First-principles data

r²SCAN ΔSCF on r²SCAN+rVV10 geometries gives a surface P atom (bonded to 3 In, and to Mo of the adsorbate; 0.3 Å below the adsorbate-free surface's top heavy atom) beside intact adsorbed MoF6 on clean InP(110) (0.68 nm⁻² coverage) (remark: its lab check passed, but had no case like this) a P 2p3/2 BE (vs. E_vac of the adsorbate-free surface, one-point calibration to experiment) of 133.68 eV, a XPS chemical shift of P 2p3/2 from the substrate component of 0.36 eV, a P 2p3/2 CLS in the initial-state approximation, relative to the substrate peak of 0.36 eV and a P 2p3/2 XPS shift due to final-state effects, measured from the substrate's own peak of 0.00 eV.